With HSE06, we obtain for a 2D form of ordered In0.5Ga0.5S (bilayer, 180° twist, S above a hollow site) (remark: doubtful) an IP of 6.77 eV.

With GLLB-SC, we obtain for Mg3Zn3SSe5 (space group Cm) (superlattice period 1 + 1) an average electron effective mass of 0.18 mₑ.

Calculations on AlGaN2 (space group P-6m2) (3 + 3 superlattice) with PBE yield a volume of 10.9 A^3/atom.

With RPBE, we obtain for MnFeW2Si4 (space group Pmm2) (1 + 1 superlattice) an electronic density of states near the Fermi level (within about 0.4 eV) of 0.622 states/eV per atom, a spin polarisation near the Fermi level of -0.02 % and a largest atomic spin magnetic moment of 1.234 Bohr magnetons.

With LDA, we obtain for Mo2As2O (space group R-3m) a theoretical E_gap of 0.00 eV.

Calculations on FeMnB2 (space group Pmn21) with PBE yield a volume of 8.2 A^3/atom.

With r2SCAN, we obtain for Pt (space group Fm-3m) an electronic density of states near the Fermi level (within about 0.4 eV) of 1.483 states/eV per atom.

Calculations on NaLiAl2S4 (space group P3m1) (superlattice period 1 + 1) with PBE yield a ΔH_f of -1.05 eV/atom.

Calculations on In2MnNi (space group P4/mmm) with LDA yield a theoretical E_gap of 0.00 eV.

With PBE, we obtain for Al2SbAs (space group Pmm2) (3 + 3 superlattice) a density of 3.892 g/cm3, a nearest-neighbor distance averaged over all atoms of 2.549 Å, a lattice parameter a of 4.232 Å, a lattice constant b of 12.75 Å, a lattice parameter c of 5.948 Å and a mean Sb–neighbor distance (4 nearest neighbors) of 2.664 Å.

With r2SCAN, we obtain for a 2D form of MnS2 (2L, θ = 180°, S atop Mn) (remark: doubtful) an IP of 5.81 eV.

With PBE, we obtain for ordered Zr0.5Ti0.5N (space group P4/mmm) (superlattice period 3 + 3) an electronic density of states near the Fermi level (within about 0.4 eV) of 0.405 states/eV per atom.

Calculations on AgNi2Sn (space group Pmm2) with MACE-MPA-0 (machine-learned potential) yield a ΔH_f of 0.01 eV/atom.

With PET-OMAD-S (machine-learned potential), we obtain for TiPtSiGe (space group Pm) (superlattice period 1 + 1) a bulk modulus K of 146 GPa.

With r2SCAN, we obtain for cubic CsGeBr3 a ΔH_f of -1.34 eV/atom.

With LDA, we obtain for a 2D form of Bi2SeTe2 (2L, θ = 180°, Te atop Se) a theoretical minimum direct band gap of 0.597 eV.

Calculations on A15 Nb3Ge with LAK (remark: doubtful) yield an electronic density of states near the Fermi level (within about 0.4 eV) of 0.989 states/eV per atom.

Calculations on ordered W0.5Mo0.5Se2 (space group P-6m2) with GFN1-xTB (tight binding) yield a volume of 19.4 A^3/atom.

With PBE, we obtain for PtCd2Zn (space group Pmm2) a volume of 17.9 A^3/atom.

Calculations on MgZnSn2O6 (space group Pm) (1 + 1 superlattice) with SevenNet-0+D3(BJ) (machine-learned potential) yield a bulk modulus K of 156 GPa.

With PET-MAD-S 1.6+D3(BJ) (machine-learned potential), we obtain for a 2D form of HfSSe a ΔH_f of -1.64 eV/atom.

Calculations on ordered PdGe0.5Si0.5 (space group Pmc21) with TPSS yield an electronic density of states near the Fermi level (within about 0.4 eV) of 0.275 states/eV per atom.

Calculations on TiMoC (space group P3m1) with PBEsol yield a volume of 12.3 A^3/atom.

With PBE, we obtain for TaWMo2P4 (space group Pmm2) an electronic density of states near the Fermi level (within about 0.4 eV) of 0.437 states/eV per atom.